At the r²SCAN+D3(BJ) level, 3R-TaS2 [R3m] (-3% uniaxial strain along [0001], other dimensions held) shows a ⟨d_NN⟩ of 2.462 angstrom, a shortest Ta–neighbor distance in the first coordination shell of 2.461 angstrom and a maximum distance from Ta to its first-shell neighbors of 2.464 angstrom.

At the RPA@r²SCAN level, Zr₂Hf [No. 139] shows a formation energy from the elements of 0.06 eV atom⁻¹.

At the r²SCAN level, Ta6PtAg [Pm-3] shows a theoretical energy band gap of 0.00 eV.

At the DSH+SOC level, strontium aluminum niobate [No. 87] (under uniaxial strain of +1.2% in the [110] direction) shows a theoretical minimum vertical band gap of 5.744 eV.

At the r²SCAN level, MoCa₂SeO₈ [No. 82] (remark: doubtful) shows a hole conductivity effective mass (directional harmonic mean) of 3.970 m_e.

At the PET-OMat-S (machine-learned potential) level, gadolinium tantalate [No. 13] (under +3% shear between [010] and [100]) (remark: without LO-TO splitting) shows a highest optical phonon frequency at Γ of 781 1/cm.

At the r²SCAN level, Cd4HgS4Te [Imm2] shows an atomic volume of 27.3 Å³/atom.

According to SevenNet-0 (machine-learned potential), GaRuSr₂O₆ [No. 225] (remark: not the ground state) has a v_L (polycrystal) of 6.356 km s⁻¹, a transverse sound velocity v_t of the polycrystalline aggregate of 3.414 km s⁻¹ and a Θ_D (elastic) of 490.2 K.

According to MACE-MPA-0 (machine-learned potential), SrMgZn2 [R-3m] has an atomic volume of 26.0 Å³/atom.

At the r²SCAN level, Sn4SiGe5 [R3m] (at 1 GPa) shows an atomic volume of 26.8 Å³/atom.

At the r²SCAN level, SnPb₂SSe₂ [No. 164] (+2% (101̄0) biaxial strain) shows a unit cell dimension c of 10.71 angstrom, a density of 7.043 g/cm^3, a ⟨d_NN⟩ of 3.007 angstrom, a shortest Sn–neighbor distance in the first coordination shell of 3.019 angstrom, a maximum distance from Sn to its first-shell neighbors of 3.044 angstrom and a perpendicular strain ε_⊥ along the (101̄0) normal of -1.774 %.

At the HSE03 level, AlPdCuZr [No. 216] (constrained to the ZrIrPdAl lattice) shows a theoretical energy band gap of 0.00 eV.